Simulation summary

r2SCAN run on amorphous oxide of In and Ga in the atomic ratio 2:1, 108 O atoms, quenched structure 3, no defects (remark: not checked against measurements; a learned potential made the glass) finished: average initial-state O 1s binding energy shift of the 3 atoms coordinated by 3 Ga, relative to the average over all O atoms = 0.63 eV, initial-state O 1s BE shift vs. the overall O mean, averaged over the 31 atoms with 2 In and 1 Ga nearest neighbors = -0.16 eV, initial-state O 1s BE shift vs. the overall O mean, averaged over the 6 atoms with 2 In and 2 Ga nearest neighbors = 0.40 eV, average initial-state O 1s binding energy shift of the 7 atoms coordinated by 3 In, relative to the average over all O atoms = -0.42 eV, initial-state O 1s BE shift vs. the overall O mean, averaged over the 31 atoms with 3 In and 1 Ga nearest neighbors = 0.05 eV, average initial-state O 1s binding energy shift of the 16 atoms coordinated by 4 In, relative to the average over all O atoms = 0.01 eV
r2SCAN run on amorphous InGaZnO_x (In/Ga/Zn molar ratio 2/3/1), 11 non-hydroxyl O atoms (those within 4 Å of the defect) at interstitial H (charge -1; as a hydroxyl; nearest metals Ga at 2.3 Å, Zn at 2.5 Å, Zn at 2.8 Å, Ga at 2.9 Å and In at 2.9 Å) (remark: not checked against measurements; a learned potential made the glass; it may ionize in a larger cell; metals trap two of the electrons, and in HSE06 such forms are almost never as stable as charge +1; without the cell's charged background, about 0.2 eV higher per unit of positive charge) finished: average defect-induced change in the initial-state O 1s binding energy of the same atoms = -0.09 eV
r2SCAN run on amorphous oxide of Ga and Zn in the atomic ratio 1:1, 12 non-hydroxyl O atoms (those within 4 Å of the defect) at interstitial H (charge -1; as a hydroxyl; nearest metals Ga at 2.4 Å, Ga at 2.6 Å, Zn at 2.7 Å, Ga at 2.8 Å and Ga at 2.8 Å) (remark: not checked against measurements; a learned potential made the glass; metals trap two of the electrons; without the cell's charged background, about 0.2 eV higher per unit of positive charge) finished: average defect-induced change in the initial-state O 1s binding energy of the same atoms = -0.11 eV
r2SCAN run on amorphous InGaZnO_x (In/Ga/Zn molar ratio 2/1/1), 15 non-hydroxyl O atoms (those within 4 Å of the defect) at an O vacancy holding two H (charge +2; as one H on metal and a hydroxyl; the missing O was bonded to 1 In, 2 Ga and 1 Zn; nearest metals Ga at 1.7 Å, Zn at 2.0 Å, In at 2.2 Å, Ga at 2.9 Å and In at 3.8 Å) (remark: not checked against measurements; a learned potential made the glass; without the cell's charged background, about 0.2 eV higher per unit of positive charge) finished: average defect-induced change in the initial-state O 1s binding energy of the same atoms = 0.06 eV
r2SCAN run on amorphous oxide of In and Zn in the atomic ratio 1:3, 12 O atoms (those within 4 Å of the defect) at an O vacancy (charge 0; the missing O was bonded to 4 Zn; nearest metals Zn at 1.2 Å, Zn at 1.5 Å, Zn at 2.6 Å, Zn at 3.0 Å and Zn at 3.0 Å) (remark: not checked against measurements; a learned potential made the glass; it may ionize in a larger cell; includes a lasting rearrangement of the glass) finished: average defect-induced change in the initial-state O 1s binding energy of the same atoms = 0.12 eV
r2SCAN run on amorphous oxide of In and Ga in the atomic ratio 3:1, 16 O atoms (those within 4 Å of the defect) at an O vacancy with one H 2.3 Å away (charge -1; as H on metal; the missing O was bonded to 4 In; the metals nearest to the vacant site are Ga at 1.6 Å, In at 2.2 Å, In at 2.3 Å, In at 2.6 Å and In at 3.7 Å) (remark: not checked against measurements; a learned potential made the glass; it may ionize in a larger cell; metals trap two of the electrons, and in HSE06 such forms are almost never as stable as charge +1; without the cell's charged background, about 0.2 eV higher per unit of positive charge) finished: average defect-induced change in the initial-state O 1s binding energy of the same atoms = -0.01 eV
r2SCAN run on amorphous oxide of Ga and Zn in the atomic ratio 2:1, 11 O atoms (those within 4 Å of the defect) at an O vacancy (charge +2; the missing O was bonded to 3 Ga; nearest metals Ga at 2.0 Å, Ga at 2.5 Å, Ga at 3.1 Å, Ga at 3.5 Å and Ga at 3.5 Å) (remark: not checked against measurements; a learned potential made the glass; without the cell's charged background, about 0.2 eV higher per unit of positive charge) finished: average defect-induced change in the initial-state O 1s binding energy of the same atoms = -0.06 eV
r2SCAN run on amorphous InGaZnO4 (cooled at 3 K/ps), 16 O atoms (those within 4 Å of the defect) at an O vacancy with one H 2.4 Å away (charge -1; as H on metal; the missing O was bonded to 2 Ga and 1 Zn; the metals nearest to the vacant site are Zn at 1.4 Å, Ga at 1.4 Å, Ga at 2.0 Å, Zn at 3.4 Å and Zn at 3.7 Å) (remark: not checked against measurements; a learned potential made the glass; it may ionize in a larger cell; metals trap two of the electrons, and in HSE06 such forms are almost never as stable as charge +1; without the cell's charged background, about 0.2 eV higher per unit of positive charge) finished: average defect-induced change in the initial-state O 1s binding energy of the same atoms = -0.11 eV
r2SCAN run on amorphous InGaZnO_x (In/Ga/Zn molar ratio 3/1/1), 13 O atoms (those within 4 Å of the defect) at interstitial H (charge -1; as H on metal; nearest metals Zn at 1.6 Å, In at 2.0 Å, In at 2.7 Å, Ga at 3.1 Å and In at 3.4 Å) (remark: not checked against measurements; a learned potential made the glass; usually not the lowest form at this charge; without the cell's charged background, about 0.2 eV higher per unit of positive charge) finished: average defect-induced change in the initial-state O 1s binding energy of the same atoms = -0.17 eV
r2SCAN run on amorphous InGaZnO_x (In/Ga/Zn molar ratio 1/2/1), 21 O atoms (those within 4 Å of the defect) at an O vacancy with one H 3.3 Å away (charge -1; as H on metal; the missing O was bonded to 2 Ga and 1 Zn; the metals nearest to the vacant site are In at 1.5 Å, Ga at 1.8 Å, Zn at 2.1 Å, In at 3.2 Å and Ga at 3.3 Å) (remark: not checked against measurements; a learned potential made the glass; metals trap two of the electrons, and in HSE06 such forms are almost never as stable as charge +1; without the cell's charged background, about 0.2 eV higher per unit of positive charge) finished: average defect-induced change in the initial-state O 1s binding energy of the same atoms = -0.20 eV
r2SCAN run on amorphous InGaZnO_x (In/Ga/Zn molar ratio 1/4/1), 11 O atoms (those within 4 Å of the defect) at interstitial H (charge -1; as H on metal; nearest metals Ga at 1.6 Å, Zn at 2.7 Å, Ga at 3.1 Å, Ga at 3.2 Å and Zn at 3.3 Å) (remark: not checked against measurements; a learned potential made the glass; usually not the lowest form at this charge; without the cell's charged background, about 0.2 eV higher per unit of positive charge) finished: average defect-induced change in the initial-state O 1s binding energy of the same atoms = -0.20 eV
r2SCAN run on amorphous In-Ga-Zn oxide (In:Ga:Zn = 1:3:6), 12 O atoms (those within 4 Å of the defect) at interstitial H (charge -1; as H on metal; nearest metals Zn at 1.7 Å, Ga at 1.7 Å, Zn at 2.5 Å, Zn at 2.9 Å and Zn at 3.1 Å) (remark: not checked against measurements; a learned potential made the glass; usually not the lowest form at this charge; without the cell's charged background, about 0.2 eV higher per unit of positive charge) finished: average defect-induced change in the initial-state O 1s binding energy of the same atoms = -0.22 eV
r2SCAN run on amorphous In-Ga-Zn oxide (In:Ga:Zn = 1:1:2), 11 O atoms (those within 4 Å of the defect) at interstitial H (charge -1; as H on metal; nearest metals Ga at 1.7 Å, Zn at 1.8 Å, Zn at 2.3 Å, Ga at 2.4 Å and Ga at 3.5 Å) (remark: not checked against measurements; a learned potential made the glass; usually not the lowest form at this charge; without the cell's charged background, about 0.2 eV higher per unit of positive charge) finished: average defect-induced change in the initial-state O 1s binding energy of the same atoms = -0.19 eV
r2SCAN run on amorphous InGaZnO_x (In/Ga/Zn molar ratio 2/1/3), 16 O atoms (those within 4 Å of the defect) at an O vacancy holding two H (charge 0; as two H on metals; the missing O was bonded to 4 In; nearest metals In at 2.2 Å, In at 2.3 Å, In at 2.4 Å, In at 2.8 Å and Zn at 3.0 Å) (remark: not checked against measurements; a learned potential made the glass) finished: average defect-induced change in the initial-state O 1s binding energy of the same atoms = 0.14 eV
r2SCAN run on amorphous oxide of In and Zn in the atomic ratio 1:1, 12 non-hydroxyl O atoms (those within 4 Å of the defect) at interstitial H (charge +1; as a hydroxyl; nearest metals Zn at 2.5 Å, Zn at 2.5 Å, Zn at 2.5 Å, In at 2.7 Å and In at 2.8 Å) (remark: not checked against measurements; a learned potential made the glass; includes a lasting rearrangement of the glass; without the cell's charged background, about 0.2 eV higher per unit of positive charge) finished: average defect-induced change in the initial-state O 1s binding energy of the same atoms = 0.21 eV
r2SCAN run on amorphous Ga2O3, 12 O atoms (those within 4 Å of the defect) at an O vacancy (charge 0; the missing O was bonded to 3 Ga; nearest metals Ga at 1.4 Å, Ga at 1.7 Å, Ga at 2.3 Å, Ga at 3.3 Å and Ga at 3.4 Å) (remark: not checked against measurements; a learned potential made the glass; includes a lasting rearrangement of the glass) finished: average defect-induced change in the initial-state O 1s binding energy of the same atoms = -0.22 eV